Calculated properties

Formula  Symmetry  Method  Result
RbH2I  Pmmn, no. 59  r2SCAN+rVV10  nearest neighbours (H–H) 0.75 Å; nearest neighbours (H–I) 3.03 Å; nearest neighbours (Rb–H) 3.10 Å
Ag2ZnGeSe4  I-4, no. 82  DFT-r2SCAN  nearest neighbours (Ge–Se) 2.38 Å; nearest neighbours (Zn–Se) 2.45 Å; nearest neighbours (Ag–Se) 2.63 Å
C9H6N3O7Tb  P-1, no. 2  r2SCAN+rVV10  nearest neighbours (O–H) 0.98 Å; nearest neighbours (N–H) 1.03 Å; nearest neighbours (C–H) 1.08 Å; nearest neighbours (C–O) 1.25 Å; nearest neighbours (C–N) 1.31 Å; nearest neighbours (C–C) 1.38 Å
Ca2YRh  Amm2, no. 38  r2SCAN+rVV10  nearest neighbours (Y–Rh) 2.79 Å; nearest neighbours (Ca–Rh) 2.97 Å
Ho2FeC4  Ibam, no. 72  DFT-r2SCAN  nearest neighbours (C–C) 1.37 Å; nearest neighbours (Fe–C) 1.90 Å; nearest neighbours (Ho–C) 2.37 Å
MgVO3  Cmcm, no. 63  r2SCAN+U  nearest neighbours (V–O) 1.65 Å; nearest neighbours (Mg–O) 1.94 Å
Hf2Ti2C3  C2/m, no. 12  DFT-r2SCAN  nearest neighbours (Ti–C) 2.12 Å; nearest neighbours (Hf–C) 2.26 Å
CAs2O5  P1  r2SCAN+rVV10  nearest neighbours (C–O) 1.22 Å; nearest neighbours (As–O) 1.78 Å
BaIn2O4  P21/c, no. 14  DFT-r2SCAN  nearest neighbours (In–O) 2.06 Å; nearest neighbours (Ba–O) 2.59 Å
CaSnTeO6  P-31c  DFT-r2SCAN  nearest neighbours (Te–O) 1.93 Å; nearest neighbours (Sn–O) 2.07 Å; nearest neighbours (Ca–O) 2.40 Å
ThRu3C  Pm-3m, no. 221  DFT-r2SCAN  nearest neighbours (Ru–C) 2.10 Å; nearest neighbours (Th–Ru) 2.98 Å
Zr2NiP2  P63/mmc, no. 194  DFT-r2SCAN  nearest neighbours (Ni–P) 2.17 Å; nearest neighbours (Zr–P) 2.61 Å
Eu3Bi2S4F4  I4/mmm  r2SCAN+rVV10  nearest neighbours (Eu–F) 2.44 Å; nearest neighbours (Bi–S) 2.56 Å
cupromolybdite (Cu3Mo2O9)  -  DFT-r2SCAN  nearest neighbours (Mo–O) 1.71 Å; nearest neighbours (Cu–O) 1.86 Å
brannerite-type manganese metavanadate  -  r2SCAN+U  nearest neighbours (V–O) 1.67 Å; nearest neighbours (Mn–O) 2.08 Å
NaAgCl4  P21/c, no. 14  r2SCAN+rVV10  nearest neighbours (Ag–Cl) 2.32 Å; nearest neighbours (Na–Cl) 2.76 Å